DFT results

Formula & Case & Theory & Remark & Result \\
\hline
a free-standing (100) film of 8 cation layers cut from tetragonal (P42/nmc) Hf0.5Zr0.5O2 & indexed on a 3.6 × 3.6 × 5.2 Å cell, Hf and Zr in alternate planes, with 1 × (O replaced by 2 F) on each face per 37 Å² cell & r²SCAN on r²SCAN+rVV10 geometries & not checked against measurements; the bare film is only metastable; it may have no barrier to the lower form; only metastable & energy change from the bare film (per O replaced by 2 F, taking up HF and giving off H2O, negative if favorable) -3.180 eV \\
free-standing HfO2 slab (parent phase: polar orthorhombic Pca21, orientation: (011), cation layers: 6) & polar axis ∥ c, H2O adsorbed on both sides (3 per side per 37 Å² cell), the positive side losing 1 H⁺ per cell to the negative side & one-shot HSE06 on r²SCAN+rVV10 orbitals and geometries & not checked against measurements; the bare film is only metastable & energy change from the bare film (per cell, taking up H2O, negative if favorable) -8.702 eV \\
free-standing ZrO2 slab (parent phase: polar orthorhombic Pca21, orientation: (001), cation layers: 12) & P ∥ c, OH⁻(ads) on the P+ face and H⁺(ads) on the P− face, 1 of each per 27 Å² cell & one-shot HSE06 on r²SCAN+rVV10 orbitals and geometries & not checked against measurements; rough, as the bare film leaves this phase & energy change from the bare film (per pair of charges put on the faces, taking up H2O, negative if favorable) -0.546 eV \\